## AlN(10-10) surface with each top-layer Al capped by one NH2 and each top-layer N by one H, band of the antisymmetric N-H stretch of weakly hydrogen-bonded NH2 bonded to Al (one mode per cell) at the reacting site after the step N-H* + Hf(NMe2)4 → N-Hf(NMe2)3* + HNMe2, 0.9 nm² cell
DFT (PBEsol) results
remark: the product may have lower forms
harmonic frequency: 3453 cm^-1

## gas-phase ligand-exchange reaction ScCl3 + BH3 → ScHCl2 + BH2Cl
collision-limit rate theory on PW6B95-D3(BJ)//ωB97X-D3(BJ) results
remark: not checked against measurements; no saddle was found, and the real rate may be far lower
upper bound on log10(k∞/cm³ molecule⁻¹ s⁻¹) at 100 °C: -24.9
upper bound on log10(k∞/cm³ molecule⁻¹ s⁻¹) at 200 °C: -21.2
upper bound on log10(k∞/cm³ molecule⁻¹ s⁻¹) at 300 °C: -18.8
upper bound on log10(k∞/cm³ molecule⁻¹ s⁻¹) at 400 °C: -17.1

## neutral Cd atom interacting with a neutral W atom in vacuum, lowest electronic state found, classical scattering by the repulsive part of the potential, Cd striking W at rest, by laboratory energy
scalar-relativistic r²SCAN results
remark: not checked against measurements
nuclear stopping cross section per target atom at a projectile energy of 161 eV: 408 eV Å²
nuclear stopping cross section per target atom at a projectile energy of 483 eV: 787 eV Å²
nuclear stopping cross section per target atom at a projectile energy of 1611 eV: 1530 eV Å²
nuclear stopping cross section per target atom at a projectile energy of 4834 eV: 2600 eV Å²

## SiIN(C(CH3)(NCH3))(CH3)* → SiN(C(CH3)(NCH3))(CH3)* + I* on the Ni/Si-terminated NiSi(111) surface
RPBE//rev-vdW-DF2 results
remark: the surface itself rearranges
Ea from the adsorbed reactant: 0.28 eV